A carbon-vacancy complex (V_Ge–C_Ge) in diamond-cubic Ge (at the measured lattice, charge -3, spin 1/2, about Cs symmetry, nucleus: Ge with 3 Ge at 2.50 to 2.51 Å, 4.12 Å from the atom with the most spin, mean of 2 alike) was studied in DFT-HSE06 (remark: the isotropic part lacks core polarization), where its isotropic ⁷³Ge hyperfine coupling a equals -8.95 MHz and its axial ⁷³Ge hyperfine coupling b (A∥ = a + 2b) equals -0.36 MHz. Within PBEsol on HSE06 geometries, Cd on Ge's site in rutile GeO2 in P42/mnm (charge 0, spin 1, about D2h symmetry, nucleus: Ge with 6 O at 1.84 to 1.91 Å, 3.48 Å from the atom with the most spin, mean of 4 alike) (remark: not a gapped ground state in this method; the isotropic part lacks core polarization) is found to have an isotropic ⁷³Ge hyperfine coupling a of 0.86 MHz and an axial ⁷³Ge hyperfine coupling b (A∥ = a + 2b) of -0.14 MHz.